DFT results

At the DFT-PBEsol level, Ba$_2$SeH$_2$ (P-3m1, No. 164) shows a m$_e$* of 0.63 m_0.
According to DFT-r2SCAN, Al3GaSnSb2Te (Cm) has a m$_e$* of 0.16 m_0.
According to r2SCAN+D3(BJ)-ATM, Na$_2$PdPtP$_2$S$_8$ (Fmmm, No. 69) has a m$_e$* of 0.49 m_0.
According to DFT-r2SCAN, K$_4$H$_2$SeSI$_2$ (Pm, No. 6) has a m$_e$* of 0.37 m_0.
At the HISS level, Cd$_2$ZnSeTe$_2$ (Cmc2$_1$, No. 36) shows a m$_e$* of 0.12 m_0.
At the SCAN+rVV10 level, HfPt$_2$S$_2$Se$_4$ (C2/m, No. 12) (remark: doubtful) shows a m$_e$* of 0.72 m_0.
According to vdW-DF-C09, Hf$_3$S$_5$Te (P31m, No. 157) has a m$_e$* of 0.47 m_0.
At the DFT-HSE06 level, Ca4HgO5 (I4/m) shows a m$_e$* of 0.43 m_0.
According to vdW-DF2, Mg$_3$Cd$_3$SeTe$_5$ (P3m1, No. 156) has a m$_e$* of 0.09 m_0.
At the rVV10 level, SrPb$_2$O$_2$Cl$_2$ (C2/m, No. 12) shows a m$_e$* of 0.56 m_0.
According to rMGGAC, Tl$_2$TeCl$_2$Br$_4$ (I4/m, No. 87) has a m$_e$* of 0.67 m_0.
At the DFT-r2SCAN level, Hf2PtS4Se2 (C2/m) (remark: doubtful) shows a m$_e$* of 0.40 m_0.
According to DFT-PBEsol, RbTaF$_6$ (Fm-3m, No. 225) (remark: doubtful) has a m$_e$* of 7.60 m_0.
At the DFT-HSE06 level, ZrSn2S5Se (Cm) shows a m$_e$* of 0.79 m_0.
According to DFT-r2SCAN, HgInI (F-43m, No. 216) has a m$_e$* of 0.36 m_0.
According to PBEsol+D3(BJ), BaSn$_3$O$_4$ (P-62c, No. 190) has a m$_e$* of 0.45 m_0.